DFT results

the reaction Al(N(CH3)3)* → Al* + N(CH3)3* on Al-terminated D023-ZrAl3(110) / rev-vdW-DF2 (remark: this method missed its lab check) / activation barrier from the adsorbed reactant: 0.40 eV
baddeleyite (ZrO2), La dopant on a Zr site adjacent to a Nb dopant on a Zr site, charge +1, spin 1/2, about C1 symmetry, nucleus: Zr with 7 O at 2.01 to 2.50 Å, 2.21 Å from the atom with the most spin / HSE06 (remark: a lower, rearranged state exists) / quadrupole coupling eQVzz/h of ⁹¹Zr: -54.6 MHz / field-gradient asymmetry η: 0.20 / net spin on the atom (in its Voronoi cell): -0.016 electrons / net s spin on the atom (in its PAW sphere): -0.003 electrons / net d spin on the atom (in its PAW sphere): -0.012 electrons
HfSiO4 (I41/amd), B on Si's site next to Si on Hf's site, charge -2, spin 1/2, about Cs symmetry, nucleus: Hf with 8 O at 2.10 to 2.32 Å, 3.34 Å from the atom with the most spin, mean of 2 alike / r2SCAN on HSE06 geometries (remark: the isotropic part lacks core polarization) / isotropic ¹⁷⁷Hf hyperfine coupling a: -2.48 MHz / axial ¹⁷⁷Hf hyperfine coupling b (A∥ = a + 2b): -0.09 MHz
MoS2, recoiling S atom, 2H polytype, bonded to 3 Mo, 150-atom cell at 0 K, at r2SCAN+rVV10's lattice, kicked along [-0.18 -0.82 1 0.12], 50° from pointing at a bonded neighbour, on a line that passes 0.8 Å from the Mo atom 3.9 Å ahead, one trajectory after a recoil of 24.8 eV / RPBE on r2SCAN geometries (remark: not checked against measurements) / energy stored in the relaxed damage: 5.85 eV
bare hexagonal La2O3(0001), band of the antisymmetric La-O stretch of O bonded to three La and Mo (mixed with the La-O stretch of O bonded to La and Mo; 2 modes per cell) at the reacting site after the step MoO2Cl2 → MoO2Cl* + Cl*, 1.2 nm² surface cell / rev-vdW-DF2 (remark: not checked against measurements; the product may have lower forms; less sure, as it couples to atoms that were held) / infrared intensity (per cell, field normal to the surface): 0.0 km/mol
(2×1)-reconstructed Si0.5Ge0.5(100) surface with each dimer atom terminated by one hydrogen atom, etch step (*Ge)2(*GeH)SiH + HCl(g) → (*Ge)(*GeH)SiHCl + *GeH (HCl breaking the Si-Ge back bond), site: Si, initial bonds: H 1.49 Å, Ge 2.38 Å, Ge 2.39 Å, Ge 2.45 Å, bond broken: 2.38 Å, cell area: 1.22 nm² / r2SCAN+rVV10 (remark: its k-points omit Γ, so the gap may be too wide; one random arrangement of the alloy) / calculated gap of the thin slab with its surface states (before the step): 1.68 eV / calculated gap of the thin slab with its surface states (at the transition state): 1.67 eV / calculated gap of the thin slab with its surface states (with the products adsorbed): 1.77 eV
amorphous In-Ga-Zn oxide (In:Ga:Zn = 4:1:1), O atom (bonded to 2 In, 1 Ga and 1 Zn; 3.44 Å from the defect) at an O vacancy with one H 3.2 Å away (charge -1; as H on metal; the missing O was bonded to 2 In, 1 Ga and 1 Zn; the metals nearest to the vacant site are Ga at 1.5 Å, In at 1.9 Å, In at 2.1 Å, Ga at 3.7 Å and In at 3.8 Å) / r²SCAN (remark: such values missed their lab check; a learned potential made the glass; it may ionize in a larger cell; metals trap two of the electrons, and in HSE06 such forms are almost never as stable as charge +1; includes a lasting rearrangement of the glass) / quadrupole coupling C_Q of ¹⁷O: -1.84 MHz / field-gradient asymmetry η: 0.83
reaction Cu(Cp)* → Cu(cyclo[CCHCHCHCH])* + H* on Al/Cu-terminated η2-CuAl(001) (axes b < c < a) / optB88-vdW//rev-vdW-DF2 (remark: the same calculation in rev-vdW-DF2 missed its lab check) / activation barrier from the adsorbed reactant: 1.33 eV
4H-SiC (P6_3mc, #186), Ru dopant on a Si site, 4H polytype, charge +1, spin 1/2, on the hexagonal site of Si, about C1 symmetry, nucleus: Ru with 4 C at 1.95 to 1.97 Å, part of the defect and with the most spin / DD-PBE0 on HSE06 geometries (remark: not checked against measurements; sensitive to the k-mesh; rough, as it's sensitive to the k-mesh; the sign means little, as η is near 1) / quadrupole coupling eQVzz/h of ¹⁰¹Ru: -152 MHz
gas-phase protolysis PtH(CH3)2Cp + H2 → PtH2(CH3)Cp + CH4 / transition-state theory with Eckart tunneling on r2SCAN-D4//ωB97X-D3(BJ) (remark: the same calculation in ωB97M-V missed its lab check on rates; part of the path wasn't followed, so the barrier may be higher) / log10 of the rate constant in cm³ molecule⁻¹ s⁻¹ (100 °C, high-pressure limit): -35.6 / log10 of the rate constant in cm³ molecule⁻¹ s⁻¹ (200 °C, high-pressure limit): -30.6 / log10 of the rate constant in cm³ molecule⁻¹ s⁻¹ (300 °C, high-pressure limit): -27.4 / log10 of the rate constant in cm³ molecule⁻¹ s⁻¹ (400 °C, high-pressure limit): -25.1
sinoite (Si2N2O), Ni dopant on a Si site, charge -2, spin 1, about C1 symmetry, nucleus: Si with 1 O at 1.57 Å and 3 N at 1.74 to 1.75 Å, 3.06 Å from the atom with the most spin / PBEsol on HSE06 geometries (remark: the isotropic part lacks core polarization) / isotropic ²⁹Si hyperfine coupling a: -11.0 MHz / axial ²⁹Si hyperfine coupling b (A∥ = a + 2b): -1.00 MHz
Cl on O's site in amorphous In-Zn oxide (In:Zn = 1:5) / r²SCAN (remark: a learned potential made the glass; not checked against measurements; the sites that gave a value needn't be typical) / standard deviation over sites of the reaction energy of filling the O vacancy (from ½Cl2, charge 0 when empty and +1 when filled, Fermi level at the conduction band minimum): 0.19 eV / standard deviation over sites of the reaction energy of filling the O vacancy (from ½Cl2, charge +2 when empty and +1 when filled, Fermi level at the conduction band minimum): 0.34 eV
tetragonal (P42/nmc) phase of ZrO2 with cation-site La on 6.25% of cation sites and anion-site Cl on 3.12% of anion sites, 0 GPa, Zr30La2O62Cl2 quasirandom supercell, single configuration / PBEsol (remark: the same calculation in r2SCAN+rVV10 missed its lab check; the tetragonal cell is distorted, and is tetragonal only on average) / energy relative to the polar Pca21 phase: 12.8 meV per formula unit
bare MgO(100) surface, surface O atom (bonded to 5 Mg, and to Al of the adsorbate; 0.3 Å above the adsorbate-free surface's top heavy atom) beside intact adsorbed AlEt3, adsorbed at a surface density of 0.71 × 10¹⁴ per cm² / HSE06 ΔSCF on r2SCAN+rVV10 geometries (remark: its lab check passed, but had no case like this) / core-level O 1s binding energy (from the vacuum level of the adsorbate-free surface, calibrated to one measured line): 534.54 eV / core-level O 1s binding-energy shift (relative to the substrate's own line): 0.84 eV
a shorted capacitor of polar (Pca21) Hf0.5Zr0.5O2 (001) between Ti-ended TiC(111) electrodes, 8 cation planes thick, ordered alloy, rock-salt TiC strained to fit the film, abrupt single-domain model, polarization counted from cubic fluorite, polarized from bottom to top, with one O moved from the film's outermost layer into the electrode at the top interface, one per 79 Å², neutral cell / PBEsol on r2SCAN+rVV10 geometries (remark: the same calculation in r2SCAN+rVV10 missed its lab check; an electrode reconstructed; the defect may be spread over several sites; the film became distorted at an interface) / energy to move that O into the electrode: 0.40 eV
near-interface trivalent silicon (two Si back bonds, one O back bond), HfO2 on Si(001), 0.4 Å into the Si from interface 1, the upper (001) face of Si against HfO2, total charge 0, reaction: Si• + H2O → Si-OH + H / r²SCAN (remark: one path at one site in one model; the released atom ends up bonded, not free; HSE06 and r2SCAN have different tops; not checked against measurements) / forward barrier: 1.32 eV / reverse barrier: 1.65 eV
ZnTe (F-43m, #216), H interstitial at the Te-core 30° Shockley partial dislocation, 1/6⟨112⟩ Burgers vector, ⟨110⟩ line direction, (111) glide plane, lowest-energy core among those tried, defects 17.3 Å apart along the line / r²SCAN (remark: not checked against measurements; includes the potential of a charged line, which depends on the cell) / transition level above the bulk valence band (+1/-1, at the core): 1.45 eV
amorphous In-Zn oxide (In:Zn = 1:1), Zn atom (bonded to 4 O; 2.95 Å from the defect) at an O vacancy with one H 3.6 Å away (charge -1; as H on metal; the missing O was bonded to 1 In and 3 Zn; the metals nearest to the vacant site are In at 2.0 Å, Zn at 2.1 Å, In at 2.4 Å, In at 2.6 Å and Zn at 3.1 Å) / r²SCAN (remark: not checked against measurements; a learned potential made the glass; it may ionize in a larger cell; metals trap two of the electrons, and in HSE06 such forms are almost never as stable as charge +1; without the cell's charged background, about 0.2 eV higher per unit of positive charge; with the core hole its sign may differ) / initial-state Zn 1s binding-energy shift (relative to its element's mean in the defect-free film): 0.26 eV / initial-state Zn 1s binding-energy shift (relative to the same atom without the defect): 0.20 eV
diamond cubic Si (Fd-3m, #227), substitutional W, defect charge -1, spin magnetic moment 1 μB / r²SCAN (remark: sensitive to a small gap between the defect's levels) / on-site force constant of W (softest direction): 17.3 eV/Å² / on-site force constant of W (intermediate direction): 18.8 eV/Å² / on-site force constant of W (stiffest direction): 18.8 eV/Å²
amorphous In-Ga-Zn-O (In:Ga:Zn = 2:3:1), O atom (neighbours Ga at 1.81 Å (which has 4 O), Ga at 1.87 Å (4 O), Zn at 1.92 Å (4 O); 2.65 Å from the defect) at an O vacancy (charge 0; the missing O was bonded to 1 In, 2 Ga and 1 Zn; nearest metals In at 1.6 Å, Ga at 1.7 Å, Ga at 2.3 Å, Zn at 2.8 Å and Ga at 3.4 Å) / r²SCAN (remark: such values missed their lab check; a learned potential made the glass) / quadrupole coupling C_Q of ¹⁷O: 5.26 MHz / field-gradient asymmetry η: 0.75
(101) face of α-cristobalite (SiO2) bearing 4.9 single silanols (≡Si–OH) per square nanometre, reaction O-Zr(NMe2)3* + N2H4 → O-Zr(NMe2)2(NHNH2)* + HNMe2 (co-reactant's ligand exchange; following O-H* + Zr(NMe2)4 → O-Zr(NMe2)3* + HNMe2; the grafted Zr is bonded to one O and one OH of the surface), cell area 1.63 nm² / transition-state theory on rev-vdW-DF2//r2SCAN+rVV10 (remark: r2SCAN+rVV10 missed its lab check on barriers; a barrierless path may exist; the starting surface has a lower form) / log10 of the rate constant of crossing the barrier in s⁻¹ (from the adsorbed state, 100 °C): 6.0 / log10 of the rate constant of crossing the barrier in s⁻¹ (from the adsorbed state, 200 °C): 7.5 / log10 of the rate constant of crossing the barrier in s⁻¹ (from the adsorbed state, 300 °C): 8.5 / log10 of the rate constant of crossing the barrier in s⁻¹ (from the adsorbed state, 400 °C): 9.2
bare anatase TiO2(101), C atom (bonded to 2 C and F; one of 2 alike) of intact adsorbed hexafluorobutadiene, coverage 0.86 per nm² / HSE06 ΔSCF on r2SCAN+rVV10 geometries (remark: its lab check passed, but had no case like this; at best metastable, as a reacted form is lower) / core-level C 1s binding energy (from the vacuum level of the adsorbate-free surface, calibrated to one measured line): 293.72 eV
single tin atom on the (110) face of tungsten / PBEsol (remark: the same calculation in r2SCAN+rVV10 missed its lab check on barriers) / hopping diffusion barrier in the easiest direction: 0.462 eV
amorphous In-Ga-O with In:Ga = 1:5, O atom (bonded to 1 In and 2 Ga; 3.77 Å from the defect) at an O vacancy holding one H (charge -1; as H on metal; the missing O was bonded to 1 In and 2 Ga; nearest metals Ga at 1.6 Å, Ga at 2.0 Å, In at 2.2 Å, Ga at 3.3 Å and Ga at 3.3 Å) / HSE06 on r2SCAN geometries (remark: such values missed their lab check; a learned potential made the glass; metals trap two of the electrons, and in HSE06 such forms are almost never as stable as charge +1) / quadrupole coupling C_Q of ¹⁷O: 4.80 MHz
o-ZrO2 (Pca2_1) anion-codoped with N (3.12% of the anion sites) and F (3.12% of the anion sites), free of stress, Zr32O60N2F2 per cell, coherent 180° polarization switching through the tetragonal (t) phase / LDA (remark: not checked against measurements) / switching barrier: 40.4 meV per formula unit / energy of the reversed state relative to the start, with the dopants left in place: 4.5 meV per formula unit / spontaneous polarization (half the charge switched along c): 52.9 μC/cm²
α-Al2O3 (R-3c, #167), Hf dopant on an Al site adjacent to a Hf dopant on an Al site, charge 0, spin 1, about Ci symmetry, nucleus: O with 2 Al at 1.77 to 1.86 Å and 2 Hf at 2.07 to 2.11 Å, 2.07 Å from the atom with the most spin, mean of 2 alike / DD-PBE0 on HSE06 geometries (remark: the ground state is unsure) / isotropic ¹⁷O hyperfine coupling a: 2.31 MHz / axial ¹⁷O hyperfine coupling b (A∥ = a + 2b): 2.29 MHz / net spin on the atom (in its Voronoi cell): 0.111 electrons
wurtzite GaN (P6_3mc, #186), Ca dopant on a Ga site adjacent to a Mn dopant on a Ga site, charge 0, spin 3/2, about Cs symmetry, nucleus: Ga with 4 N at 1.92 to 1.97 Å, 3.23 Å from the atom with the most spin, mean of 2 alike / HSE06 (remark: the sign means little, as η is near 1) / quadrupole coupling eQVzz/h of ⁶⁹Ga: 16.6 MHz / field-gradient asymmetry η: 0.90
isolated Sc atom on a suspended pristine InSe monolayer, relaxed adsorption geometry / r2SCAN+rVV10 (remark: this method missed its lab check) / distance from the sheet's mid-plane: 3.54 Å
Cl on Se's site beside a vacancy of Se across the layer in free-standing monolayer 2H-MoSe2 / rev-vdW-DF2 / most stable charge with Fermi level in mid gap: 0.00 e
OOH on Cl/Rh(111) at an Cl precoverage of 6.0 atoms/nm², supercell area of 1.01 nm² / RPBE//rev-vdW-DF2 (remark: the same calculation in rev-vdW-DF2 missed its lab check on clean surfaces; an adsorbed state may be short-lived; a bond is so stretched that an adsorbate may be little more than its pieces; includes a transfer of charge that depends on the cell, and is probably overstated) / change in adsorption energy from the clean surface (positive if weaker): 0.46 eV
amorphous Al2O3 between Mo(110) electrodes with 6.2 more O per nm², Al atom (bonded to 4 O at 1.77 to 1.88 Å; 2.6 Å from the defect's centre; 2.5 Å into the amorphous Al2O3 from the electrode's outer plane) at H on O's site (1.0 Å outside the electrode's outer plane) in a stack / PBEsol ΔSCF on r2SCAN geometries (remark: atoms' shifts narrowly missed their lab check; one small model of the interface; the stack has a lower, rebuilt form; the oxide's binding energies are probably too high) / core-level Al 2p binding energy (from the Fermi level, calibrated to one measured line): 74.48 eV
amorphous Ta2O5 with 4.7 OH per nm², C atom (in C5H16NSi, which has no bond to the surface; bonded to 3 H and N; C-N 1.48 Å) of reacted SiMe3(NMe2) (turned into C5H16NSi (with H from the slab, with no bond to the surface)), coverage 0.79 per nm² / r2SCAN+rVV10 (remark: one small patch, and a learned potential made the glass; the surface is metastable, as it has a lower form; other products may be lower) / bond length C-H: 1.09 Å / height above the adsorbate-free surface's top heavy atom: 1.8 Å